Computed values

| Compound | Symmetry | Case | Functional | Result |
|---|---|---|---|---|
| Na2Se2S | Cmc21 | - | r2SCAN | crystallographic density Dx 3.282 g cm⁻³; average nearest-neighbour interatomic distance 2.523 angstrom; length of lattice vector a 7.225 angstrom; lattice constant b 9.509 angstrom; cell parameter along the c axis 6.952 angstrom; mean shortest distance from S to any other atom 2.252 angstrom |
| Cd4SSeTe2 | Cm | - | Stillinger-Weber (force field) | average volume per atom 29.9 Å^3/atom |
| Ni2Au | C2/m | - | PBE | average volume per atom 13.4 Å^3/atom |
| CoCuAl | P3m1 | (11-20) surface, 6.7 Å film | PBE | average nearest-neighbour interatomic distance 2.428 angstrom; slab thickness d between the centres of the outermost atoms 5.691 angstrom; shortest interatomic contact 2.317 angstrom |